Calculated properties

When rhombohedral KDyS₂ (space group R3̄m) is calculated with r²SCAN with the gap of HSE06, with independent particles, the imaginary refractive index k of the film at 193 nm is 0.76 and the n (film, λ = 193 nm) is 2.42.
When cubic InCl (space group Fm3̄m) is calculated with r²SCAN with the gap of HSE06, with independent particles, the imaginary refractive index k of the film at 193 nm is 1.81 and the n (film, λ = 193 nm) is 1.27.
When monoclinic Sr₂La₃Nb₃O₁₄ (space group C2) is calculated with r²SCAN with the gap of HSE06, with independent particles, the imaginary refractive index k of the film at 193 nm is 1.13 and the n (film, λ = 193 nm) is 2.17.
When W2FeB2 (space group Immm) is calculated with r²SCAN, with independent particles, the imaginary refractive index k of the film at 193 nm is 2.35, the n (film, λ = 193 nm) is 2.11 and the layer thickness d (OD = 3, λ = 193 nm) is 45 nm.
We ran r²SCAN with the gap of HSE06, with independent particles on orthorhombic Ag₂SiS₃ (space group Cmc2₁) and found that its imaginary refractive index k of the film at 193 nm is 1.46 and its n (film, λ = 193 nm) is 2.42.
We ran r²SCAN with the gap of HSE06, with independent particles on orthorhombic Ba₄MgGe₂N₆ (space group Fddd) and found that its imaginary refractive index k of the film at 193 nm is 1.28 and its n (film, λ = 193 nm) is 2.21.
When tetragonal PrRu₄B₄ (space group P4₂/n) is calculated with r²SCAN, with independent particles, the imaginary refractive index k of the film at 193 nm is 1.97, the n (film, λ = 193 nm) is 1.83 and the layer thickness d (OD = 3, λ = 193 nm) is 54 nm.
When cubic Cu₃Hf₂Nb₂O₁₂ (space group Pn3̄) is calculated with r²SCAN+U with the gap of HSE06, with independent particles, the imaginary refractive index k of the film at 193 nm is 1.54 and the n (film, λ = 193 nm) is 2.19.
We ran r²SCAN+rVV10, with independent particles on HgTiSe2 (space group P-3m1) and found that its imaginary refractive index k of the film at 193 nm is 1.45, its n (film, λ = 193 nm) is 1.05 and its layer thickness d (OD = 3, λ = 193 nm) is 78 nm.
We ran r²SCAN with the gap of HSE06, with independent particles on Ba3GaN3HF (space group P-1) and found that its imaginary refractive index k of the film at 193 nm is 1.19 and its n (film, λ = 193 nm) is 2.11.
When orthorhombic Mo₂IrB₂ (space group Pnnm) is calculated with r²SCAN, with independent particles, the imaginary refractive index k of the film at 193 nm is 2.37, the n (film, λ = 193 nm) is 1.90 and the layer thickness d (OD = 3, λ = 193 nm) is 45 nm.
When orthorhombic ZnV₂O₆ (space group Pbcn) is calculated with r²SCAN with the gap of HSE06, with independent particles, the imaginary refractive index k of the film at 193 nm is 1.40 and the n (film, λ = 193 nm) is 1.97.
When rhombohedral PbSnO₃ (space group R3̄) is calculated with r²SCAN+rVV10 with the gap of HSE06, with independent particles, the imaginary refractive index k of the film at 193 nm is 1.18 and the n (film, λ = 193 nm) is 2.03.
When Cu3Ta7O19 (space group P63/m) is calculated with r²SCAN+U with the gap of HSE06, with independent particles, the imaginary refractive index k of the film at 193 nm is 1.40 and the n (film, λ = 193 nm) is 2.30.
When monoclinic Hg₂In₄P₅Se (space group Cm) is calculated with r²SCAN+rVV10, with independent particles, the imaginary refractive index k of the film at 193 nm is 2.23, the n (film, λ = 193 nm) is 1.48 and the layer thickness d (OD = 3, λ = 193 nm) is 49 nm.
We ran r²SCAN, with independent particles on rhombohedral SnAs₂S₂ (space group R3̄m) and found that its imaginary refractive index k of the film at 193 nm is 2.55 and its n (film, λ = 193 nm) is 1.62.